Simulation summary

r2SCAN+rVV10 predicts that orthorhombic C3H8ON2 in P21212 has a VB1–VB2 splitting of 0.00 eV. r2SCAN meta-GGA gives monoclinic Y6C2ON2 in C2/m a plasma frequency of 1.65 eV, an rms electron group velocity at EF of 2.52 ×10⁵ m/s, a ρλ of 52.5 ×10⁻¹⁶ Ω m², a smallest principal plasma frequency of 1.43 eV, a largest principal plasma frequency of 1.85 eV and a ρλ product along the best axis of 38.6 ×10⁻¹⁶ Ω m². r2SCAN meta-GGA gives monoclinic InTi5S8 in C2/m a plasma frequency of 1.49 eV, an rms electron group velocity at EF of 2.07 ×10⁵ m/s, a ρλ of 48.4 ×10⁻¹⁶ Ω m², a smallest principal plasma frequency of 0.89 eV, a largest principal plasma frequency of 1.97 eV and a ρλ product along the best axis of 29.6 ×10⁻¹⁶ Ω m². r2SCAN meta-GGA gives monoclinic Cr3Al8 in C2/m a shear modulus G of 81.3 GPa, a tensile modulus of 191 GPa, a Poisson coefficient of 0.17, a volumetric mass density of 3.79 g cm⁻³, a bulk modulus of elasticity of 97.6 GPa and a Ranganathan–Ostoja-Starzewski anisotropy index of 0.39.